{"compound": "Ni9Ga2As", "space_group": "P4/mmm", "system": "neutral C interstitial, 48-atom cell", "method": "DFT (PBEsol)", "largest shift of a host atom [Å]": 0.112}
{"compound": "Cs2MnSe2", "space_group": "Ibam", "system": "neutral F interstitial, 30-atom cell", "method": "r2SCAN meta-GGA", "remark": "not the ground state", "largest shift of a host atom [Å]": 0.731}
{"compound": "rhombohedral TiV3O6", "space_group": "R3m, No. 160", "system": "neutral interstitial C, 30-atom simulation cell", "method": "r2SCAN meta-GGA", "largest shift of a host atom [Å]": 0.782}
{"compound": "monoclinic La2BiO5", "space_group": "C2, No. 5", "system": "neutral O monovacancy (site 4 of 5), 32-atom simulation cell", "method": "r2SCAN meta-GGA", "largest shift of a host atom [Å]": 1.122}
{"compound": "hexagonal BaCeN2", "space_group": "P6_3/mmc, No. 194", "system": "neutral interstitial Cu, 32-atom simulation cell", "method": "DFT (PBEsol)", "largest shift of a host atom [Å]": 0.778}
{"compound": "CuP2", "space_group": "P21/c", "system": "neutral P interstitial, 24-atom cell", "method": "DFT (PBEsol)", "largest shift of a host atom [Å]": 1.307}
{"compound": "Sr2AuAg3Al4", "space_group": "P-4m2", "system": "neutral He interstitial, 30-atom cell", "method": "r2SCAN meta-GGA", "largest shift of a host atom [Å]": 0.171}
{"compound": "rhombohedral Ga4BAs3Sb2", "space_group": "R3m, No. 160", "system": "neutral interstitial H, 40-atom simulation cell", "method": "r2SCAN meta-GGA", "largest shift of a host atom [Å]": 0.640}
{"compound": "Ba2SrB2O6", "space_group": "C2/m", "system": "neutral Ba interstitial, 33-atom cell", "method": "r2SCAN meta-GGA", "largest shift of a host atom [Å]": 1.307}
{"compound": "orthorhombic Sc3InAl2N6", "space_group": "Pmmm, No. 47", "system": "neutral N interstitial, 48-atom simulation cell", "method": "DFT (PBEsol)", "largest shift of a host atom [Å]": 0.728}
{"compound": "SrRuCoO6", "space_group": "P312", "system": "neutral Ru interstitial, 27-atom cell", "method": "r2SCAN meta-GGA", "largest shift of a host atom [Å]": 0.340}
{"compound": "tetragonal Ba2TaS2Se2", "space_group": "I4/mmm, No. 139", "system": "neutral antisite S on the Se sublattice, 35-atom simulation cell", "method": "r2SCAN meta-GGA", "largest shift of a host atom [Å]": 0.098}
{"compound": "tetragonal ordered Hf0.875Ti0.125C", "space_group": "P4/mmm, No. 123", "system": "neutral interstitial O, 32-atom simulation cell", "method": "r2SCAN meta-GGA", "largest shift of a host atom [Å]": 0.312}
{"compound": "Ta2W2SSe7", "space_group": "P3m1", "system": "neutral S interstitial, 36-atom cell", "method": "r2SCAN+D3(BJ)", "largest shift of a host atom [Å]": 1.233}
{"compound": "LaNi3Cu2", "space_group": "P6/mmm", "system": "neutral La interstitial, 36-atom cell", "method": "r2SCAN meta-GGA", "largest shift of a host atom [Å]": 1.115}
{"compound": "orthorhombic HfTa3Si2", "space_group": "Fmm2, No. 42", "system": "neutral interstitial C, 36-atom simulation cell", "method": "r2SCAN meta-GGA", "largest shift of a host atom [Å]": 0.337}
{"compound": "orthorhombic CsRbPdS2", "space_group": "Imm2, No. 44", "system": "neutral interstitial Li, 35-atom simulation cell", "method": "r2SCAN meta-GGA", "largest shift of a host atom [Å]": 0.750}
{"compound": "tetragonal La2AuGa7", "space_group": "P-4m2, No. 115", "system": "neutral La interstitial, 30-atom simulation cell", "method": "r2SCAN meta-GGA", "largest shift of a host atom [Å]": 1.689}
{"compound": "trigonal CaMgCu2P2", "space_group": "P-3m1, No. 164", "system": "neutral P interstitial, 24-atom simulation cell", "method": "r2SCAN meta-GGA", "largest shift of a host atom [Å]": 0.846}
{"compound": "Ta3Si2", "space_group": "P4/mbm", "system": "neutral H interstitial, 30-atom cell", "method": "r2SCAN meta-GGA", "largest shift of a host atom [Å]": 0.044}
{"compound": "zinc-blende gallium antimonide", "system": "neutral interstitial H, 32-atom simulation cell", "method": "DFT (PBEsol)", "largest shift of a host atom [Å]": 0.525}
{"compound": "Sc2H2ClBr3", "space_group": "P3m1", "system": "neutral Sc vacancy (site 1 of 2), 32-atom cell", "method": "HSE06+D3", "largest shift of a host atom [Å]": 2.353}
{"compound": "orthorhombic Rh5GaS8", "space_group": "F222, No. 22", "system": "neutral interstitial H, 28-atom simulation cell", "method": "r2SCAN meta-GGA", "largest shift of a host atom [Å]": 0.188}
{"compound": "NaBiHf2O6", "space_group": "R3", "system": "neutral H interstitial, 40-atom cell", "method": "HSE06 hybrid DFT", "largest shift of a host atom [Å]": 0.585}